Relaxed structures from a DFT study of the aqueous cleavage of the Ge-O bond of Ge(OH)3-OGe(OH)3 (a cluster model of GeO2) by H3PO4; 2 further explicit waters

They can include metastable forms and fragments. Learned potentials proposed many of the starting structures.

The reactants' complex (2 Ge, 13 H, 13 O and 1 P atoms, singlet), relaxed in B3LYP-D4 in a continuum of water:
29
pbc="F F F"
O -0.725 3.607 0.677
Ge -0.286 1.958 0.237
O 1.479 1.77 0.177
O -1.006 0.962 1.525
O -1.018 1.57 -1.332
Ge -1.004 0.084 -2.301
O -1.609 -1.281 -1.323
O 0.607 -0.361 -2.87
O -2.045 0.495 -3.668
O 2.473 -2.934 0.876
P 1.415 -1.828 0.476
O 1.933 -0.839 -0.516
O 1.02 -1.192 1.849
O 0.166 -2.625 -0.01
O -3.206 -0.484 0.636
O 2.468 0.772 2.588
H -0.547 4.251 -0.029
H 1.718 0.865 -0.155
H -0.439 0.194 1.741
H -2.291 -0.995 -0.642
H 1.178 -0.589 -2.094
H -2.534 0.117 1.034
H 2.897 -3.391 0.127
H -2.152 -0.241 -4.293
H 1.64 -0.445 2.204
H -0.534 -2.092 -0.53
H -3.937 0.093 0.366
H 2.199 1.367 1.852
H 2.139 1.192 3.398

The products' complex (2 Ge, 13 H, 13 O and 1 P atoms, singlet), relaxed in B3LYP-D4 in a continuum of water:
29
pbc="F F F"
O -2.73 -1.677 0.388
Ge -1.731 -1.401 1.812
O -2.63 -2.232 3.091
O -1.528 0.346 2.183
O -0.095 -2.017 1.546
Ge 0.391 -0.758 -1.667
O 1.172 -0.463 -3.227
O 0.684 -2.364 -1.037
O -1.362 -0.48 -1.704
O 1.358 2.907 -0.88
P 0.966 1.779 0.12
O 1.723 1.847 1.394
O -0.59 1.917 0.296
O 1.237 0.406 -0.604
O 1.778 -0.558 2.727
O 1.341 2.348 -3.383
H -2.325 -1.256 -0.408
H -2.178 -2.198 3.95
H -2.303 0.735 2.624
H 0.746 -0.927 -3.969
H 0.414 -2.379 -0.079
H -1.606 0.445 -1.88
H 0.548 2.682 -3.831
H 1.806 0.32 2.273
H -0.98 1.333 1.019
H 2.661 -0.937 2.603
H 0.618 -1.471 1.999
H 1.296 1.37 -3.471
H 1.317 2.685 -1.884

An intermediate (2 Ge, 13 H, 13 O and 1 P atoms, singlet), relaxed in B3LYP-D4 in a continuum of water:
29
pbc="F F F"
O -1.831 1.336 2.274
Ge -0.634 1.497 0.97
O -1.64 1.093 -0.441
O 0.143 3.076 0.913
O 0.602 0.254 1.21
Ge 0.99 -1.251 0.35
O 2.683 -0.243 -0.242
O 2.122 -2.367 1.141
O 0.63 -1.425 -1.4
O -2.596 -1.419 -0.276
P -2.072 -2.223 0.986
O -0.525 -2.232 0.942
O -2.519 -1.403 2.274
O -2.679 -3.57 1.031
O 0.093 1.027 -2.502
O 2.018 2.212 -0.997
H -1.49 1.591 3.149
H -1.112 1.14 -1.284
H 0.908 3.012 0.291
H -2.28 -0.444 2.323
H 1.63 -3.09 1.564
H -0.16 -1.975 -1.537
H -2.263 -0.48 -0.38
H 1.373 1.948 -1.699
H 2.502 0.702 -0.539
H 0.335 0.092 -2.292
H -0.12 1.059 -3.447
H 2.692 2.754 -1.435
H 3.199 -0.67 -0.947

An intermediate (2 Ge, 13 H, 13 O and 1 P atoms, singlet), relaxed in B3LYP-D4 in a continuum of water:
29
pbc="F F F"
O -1.258 3.869 -0.283
Ge -0.875 2.171 0.058
O 0.747 2.076 0.816
O -2.161 1.634 1.172
O -0.947 1.233 -1.417
Ge -0.527 -0.503 -1.701
O -0.769 -0.402 -3.522
O 1.257 -0.877 -1.753
O -1.756 -1.824 -1.56
O 0.204 -1.852 2.45
P -0.799 -1.572 1.383
O -2.104 -0.892 1.977
O -1.296 -2.942 0.758
O -0.304 -0.664 0.249
O 2.581 0.374 0.055
O 2.759 -1.209 2.017
H -0.579 4.303 -0.827
H 1.05 2.931 1.167
H -2.321 2.262 1.897
H -0.366 0.399 -3.89
H 1.59 -0.839 -2.664
H -2.095 -2.093 -2.429
H 1.82 -1.499 2.195
H -2.184 0.074 1.722
H -1.626 -2.779 -0.17
H 1.912 1.07 0.351
H 2.115 -0.14 -0.699
H 2.686 -0.291 0.854
H 3.247 -2.017 1.795

An intermediate (2 Ge, 13 H, 13 O and 1 P atoms, singlet), relaxed in B3LYP-D4 in a continuum of water:
29
pbc="F F F"
O 1.999 2.555 -2.135
Ge 0.372 1.974 -1.759
O -0.012 0.753 -2.995
O -0.813 3.282 -1.649
O 0.361 1.075 -0.23
Ge -1.08 0.668 0.808
O -2.611 0.039 0.124
O -1.662 2.426 0.793
O -0.695 0.549 2.562
O 0.922 -2.969 -0.602
P 0.904 -1.932 0.549
O 1.312 -2.749 1.8
O 2.003 -0.841 0.287
O -0.444 -1.259 0.706
O 0.688 -1.408 3.872
O 0.388 -1.984 -2.884
H 2.247 3.335 -1.611
H 0.049 1.083 -3.907
H -1.284 3.161 -0.782
H -2.563 -0.924 0.02
H -2.598 2.499 1.037
H -0.877 1.392 3.007
H 0.7 -2.575 -1.538
H 1.087 -2.262 2.691
H 1.56 0.026 0.025
H 0.153 -0.678 3.465
H 0.078 -1.882 4.458
H 0.253 -1.005 -2.875
H -0.437 -2.353 -3.236

An intermediate (2 Ge, 13 H, 13 O and 1 P atoms, singlet), relaxed in B3LYP-D4 in a continuum of water:
29
pbc="F F F"
O -2.701 -2.403 1.118
Ge -1.532 -1.271 1.786
O -1.354 -1.798 3.461
O -2.029 0.443 1.692
O 0.042 -1.381 0.926
Ge 0.266 -0.923 -1.105
O 0.442 -0.369 -2.847
O -1.523 -0.957 -0.997
O 1.212 -2.432 -1.14
O 1.429 2.963 -0.874
P 0.938 1.881 0.141
O 1.603 2.01 1.464
O -0.626 2.072 0.181
O 1.233 0.493 -0.519
O 1.925 -0.525 2.451
O 0.782 2.283 -3.269
H -2.733 -2.273 0.152
H -0.722 -1.256 3.963
H -2.388 0.787 2.528
H -0.062 -0.911 -3.474
H -1.941 -0.552 -1.774
H 1.601 -2.554 -2.022
H -0.062 2.675 -3.543
H 1.923 0.425 2.173
H -1.14 1.47 0.8
H 2.809 -0.859 2.231
H 0.837 -1.105 1.516
H 0.604 1.309 -3.174
H 1.169 2.757 -1.847

An intermediate (2 Ge, 13 H, 13 O and 1 P atoms, singlet), relaxed in B3LYP-D4 in a continuum of water:
29
pbc="F F F"
O -3.019 -1.856 0.49
Ge -1.818 -1.195 1.587
O -1.931 -2.182 3.04
O -1.911 0.55 1.92
O -0.173 -1.325 0.848
Ge 0.349 -0.823 -1.003
O 0.918 -0.284 -2.817
O 1.159 -2.375 -1.264
O -1.384 -0.593 -1.345
O 1.709 2.969 -0.594
P 1.127 1.918 0.305
O 1.638 1.82 1.717
O -0.456 2.128 0.285
O 1.376 0.495 -0.391
O 1.551 -0.699 2.524
O 1.294 2.203 -3.133
H -2.787 -1.553 -0.414
H -1.476 -1.787 3.804
H -2.773 0.858 2.246
H 0.449 -0.677 -3.573
H 1.015 -2.971 -0.51
H -1.552 -0.198 -2.216
H 0.509 2.67 -3.459
H 1.667 0.27 2.287
H -0.978 1.577 0.926
H 2.411 -1.12 2.368
H 0.604 -1.119 1.559
H 1.027 0.74 -2.979
H 1.455 2.559 -2.212
